At the rev-vdW-DF2 level, ordered In₀.₅Ga₀.₅Se₀.₈₇₅Te₀.₁₂₅ in No. 6 shows a computed widest gap in the density of states around E_F of 0.378 eV and a computed E_gap (HOMO-LUMO) of 0.378 eV.
According to GGA-PBEsol, Hg_Al (site 1 of 2) in Al₂NbTi in No. 119 (1 in 18) has an electronic DOS in a window of about ±0.4 eV centered on the Fermi energy of 0.654 states/eV per atom.
At the GGA-PBEsol level, a neutral Sb vacancy in zinc-blende GaSb in F-43m (32-atom cell) shows a mean outward NN displacement Δr around the defect of -0.363 Å and a largest host-atom relaxation distance of 0.363 Å.
At the LDA level, Mn_Fe in Pd₅Fe₂ in No. 2 (1 in 8) (remark: doubtful: it includes the strain energy of another functional's geometry) shows an energy of substitution of 0.0 eV.
According to r²SCAN, V_Zr⁰ in Cr₂Zr₂HfN₅ in No. 12 (30-atom cell, from the pure elements) has an E_f of 2.4 eV.
At the MACE-MPA-0+D3(BJ) (machine-learned potential) level, an ordered Cd₀.₂₅Hg₀.₇₅S₀.₅Te₀.₅(112̄0) slab in No. 160 (6.6 Å film) shows a γ_surf of 0.3 J/m².
According to GGA-PBEsol, an ordered Ba₀.₈Ca₀.₂F₂(100) slab in No. 87 (9.5 Å film) has a CBM depth below vacuum of 1.2 eV.
At the PET-OMat-S (machine-learned potential) level, Li_Ag in Ag₄Au₄Pd in No. 139 (1 in 12) shows an energy of substitution of -1.0 eV.
According to HSE06, Nᵢ⁰ in Pt₅MnP in No. 123 (28-atom cell) has an electronic DOS in a window of about ±0.4 eV centered on the Fermi energy of 0.255 states/eV per atom, a spin polarization near the Fermi level of 0.14 %, a total magnetic moment per cell of 18.77 μB and a largest local spin magnetic moment μ_spin of 4.444 μB.
At the GGA-PBEsol level, RbAuS2 in Cmcm shows an electron effective mass of 0.60 m_e.
According to r²SCAN, v_V⁰ in WV₂B₆ in No. 191 (27-atom cell, from the pure elements) has an E_f of 1.2 eV.
At the BEEF-vdW level, an Al₂Ti₆C(111) slab in No. 225 (18.9 Å film) (remark: doubtful: it includes the strain energy of another functional's geometry) shows a γ_surf of 2.0 J/m².